| formula | space group | theory | remark | result |
|---|---|---|---|---|
| Au2GaSb | R-3m, rhombohedral | PET-OMAD-S (machine-learned potential) | doubtful: it relaxed to a cell whose proportions differ from the given one's by over 8% | elastic stiffness coefficient c44 37.25 GPa; Poisson's ratio (Hill) 0.398; longitudinal wave speed c_L in a polycrystal 3.289 km/s; polycrystalline shear wave velocity 1.353 km/s; θ_D from elastic constants 167.9 K |
| K2BaW2O8 | R-3m, rhombohedral | HISS | - | elastic stiffness coefficient c44 9.40 GPa; highest Gamma-point phonon wavenumber of the calculated cell 1003 cm-1; Poisson's ratio (Hill) 0.341; longitudinal wave speed c_L in a polycrystal 3.225 km/s; polycrystalline shear wave velocity 1.585 km/s; θ_D from elastic constants 203.9 K |
| Hg3S2Se | P31m, trigonal | PET-OMat-S (machine-learned potential) | - | elastic stiffness coefficient c44 13.29 GPa; Poisson's ratio (Hill) 0.350; longitudinal wave speed c_L in a polycrystal 2.999 km/s; polycrystalline shear wave velocity 1.439 km/s; θ_D from elastic constants 158.1 K |
| Ru3Cu2Ag | P3m1, trigonal | MACE-MPA-0 (machine-learned potential) | - | elastic stiffness coefficient c44 55.05 GPa; Poisson's ratio (Hill) 0.312; longitudinal wave speed c_L in a polycrystal 5.140 km/s; polycrystalline shear wave velocity 2.687 km/s; θ_D from elastic constants 370.9 K |